We ran rSCAN on neutral Ga_Al (next to 1 N) in monoclinic Al2Ga3N2P3 [Cm, monoclinic] (30-atom host supercell, chemical potentials taken from the elemental phases) (remark: doubtful: it includes the strain energy of another functional's geometry) and found that its formation enthalpy is 0.9 eV. We ran PBE on neutral Te_S in trigonal Cd3Mg3S3Te2Se [P31m, trigonal] (36-atom host supercell, chemical potentials taken from the elemental phases) and found that its formation enthalpy is 0.6 eV. When neutral V_Al (site 2 of 3) in hexagonal Al5Mo [P6_322, hexagonal] (Al-rich case, periodic cell with 48 atoms) is calculated with revTPSS (remark: doubtful: it includes the strain energy of another functional's geometry), the formation enthalpy is 2.2 eV. When neutral C_i in tetragonal ordered Al0.75In0.25 [I4/mmm, tetragonal] (In-rich case, periodic cell with 36 atoms) is calculated with PBEsol, the formation enthalpy is 1.0 eV. We ran PBE on a neutral In-on-Ga antisite in In2GaAlN4 [Pm] (32-atom cell, from the pure elements) and found that its formation enthalpy is 1.3 eV. We ran LDA on neutral V_Se in rhombohedral ZnSnSeTe [R3m, rhombohedral] (28-atom host supercell, chemical potentials taken from the elemental phases) (remark: doubtful: it includes the strain energy of another functional's geometry) and found that its formation enthalpy is 2.3 eV. When neutral V_Ge (next to 1 Ge and 3 Si) in triclinic ordered Ge0.4Si0.6 [P-1, triclinic] (Ge-rich case, periodic cell with 30 atoms) is calculated with RPBE (remark: doubtful: it includes the strain energy of another functional's geometry), the formation enthalpy is 2.8 eV. We ran MACE-MPA-0 (machine-learned potential) on neutral H_i in cubic aluminum phosphide (P-rich case, periodic cell with 54 atoms) and found that its formation enthalpy is 1.5 eV. We ran PBE on a neutral Al vacancy in Ga2AlN3 [I-4m2] (30-atom cell, from the pure elements) (remark: doubtful: it includes the strain energy of another functional's geometry) and found that its formation enthalpy is 9.3 eV. When neutral O_i in rhombohedral tantalum disulfide (TaS2) [R-3m, rhombohedral] (S-rich case, periodic cell with 24 atoms) is calculated with MACE-MPA-0 (machine-learned potential) (remark: doubtful: it includes the strain energy of another functional's geometry), the formation enthalpy is 0.3 eV. When a neutral S-on-N antisite in Na4MnN2S [P4/mmm] (32-atom cell, from the pure elements) is calculated with PET-OMat-S (machine-learned potential), the formation enthalpy is -1.1 eV. When neutral Te_i in monoclinic arsenic telluride (As2Te3) [C2/m, monoclinic] (Te-rich case, periodic cell with 30 atoms) is calculated with PET-OMat-S (machine-learned potential) (remark: doubtful: it includes the strain energy of another functional's geometry), the formation enthalpy is 3.0 eV.